First-principles data

Within r2SCAN, Cu$_{2}$P$_{7}$ (11$\bar{1}$) (C2/m, No. 12) is found to have a surface formation energy of 0.7 J m-2.

FeSbS (100) (P2$_{1}$/c, No. 14) (spin-unpolarized) was studied in r²SCAN+rVV10, where its surface formation energy equals 1.3 J m-2.

Within r2SCAN, antiperovskite MgCo$_{3}$C (111) is found to have a surface formation energy of 2.2 J m-2.

Within r2SCAN, the (102) surface of PrIrAl6 (P4/mmm) is found to have a surface formation energy of 1.2 J m-2.